Task: estimate the LDA result for kesterite ZnAg2SiS4 (under uniaxial strain of -0.8% in the [110] direction).
Answer: computed smallest direct gap 1.566 eV
Experimentally, unstrained ZnAg2SiS4 (Pc) has an optical gap of 3.28 eV.

Q: What does rMS-RPBEl give for BiCu2LaO2Se2 in P4mm, No. 99 (+1.5% (100) biaxial strain) (remark: doubtful: the gap is so narrow that the bands may be crossed or inverted)?
A: The computed smallest direct gap is 0.134 eV.

Task: estimate the AM05 result for Cd2Mg2Se2TeS in P1, No. 1.
Answer: computed smallest direct gap 1.504 eV

Q: What does PBEsol+SOC give for MgAgAs-type PtTiGe?
A: The computed smallest direct gap is 1.567 eV.